Calculated properties

## surface-bound RuO₄ on aluminum-terminated RuAl(100)
detailed balance with unit sticking on RPBE//rev-vdW-DF2 results
remark: the same calculation in rev-vdW-DF2 missed its lab check on binding energies; the surface itself rearranges
log10 of the desorption rate constant in s⁻¹ (200 °C): -47.7
log10 of the desorption rate constant in s⁻¹ (300 °C): -36.2
log10 of the desorption rate constant in s⁻¹ (400 °C): -28.2

## cyclic CH₂CH₂CH₂CH₂CH₂ adsorbed on Si-terminated NiSi₂(111)
detailed balance with unit sticking on r2SCAN+rVV10//rev-vdW-DF2 results
remark: the same calculation in rev-vdW-DF2 missed its lab check on binding energies
log10 of the desorption rate constant in s⁻¹ (200 °C): 11.9
log10 of the desorption rate constant in s⁻¹ (300 °C): 12.5
log10 of the desorption rate constant in s⁻¹ (400 °C): 12.9

## CH3CH(CH3)NC(CH3)NC(CH3)CH3 adsorbed on Al/Ni-terminated NiAl(110)
detailed balance with unit sticking on r2SCAN+rVV10//rev-vdW-DF2 results
remark: the same calculation in rev-vdW-DF2 missed its lab check on binding energies
log10 of the desorption rate constant in s⁻¹ (200 °C): 0.7
log10 of the desorption rate constant in s⁻¹ (300 °C): 4.2
log10 of the desorption rate constant in s⁻¹ (400 °C): 6.6

## CH3CH2CH3 adsorbed on Si-terminated tetragonal MoSi2(112)
detailed balance with unit sticking on optB88-vdW//rev-vdW-DF2 results
remark: the same calculation in rev-vdW-DF2 missed its lab check on binding energies
log10 of the desorption rate constant in s⁻¹ (200 °C): 11.3
log10 of the desorption rate constant in s⁻¹ (300 °C): 11.8
log10 of the desorption rate constant in s⁻¹ (400 °C): 12.2